Computed values

A two-dimensional structure of YCl (bilayer, one layer rotated by 180°, Cl directly above Y) was studied in LDA, where its vacuum work function equals 5.03 eV. Within PW91, monoclinic Cd4TeSSe2 in Cm ((1+1) SL) (remark: doubtful: it includes the strain energy of another functional's geometry) is found to have a formation energy of -0.43 eV per atom.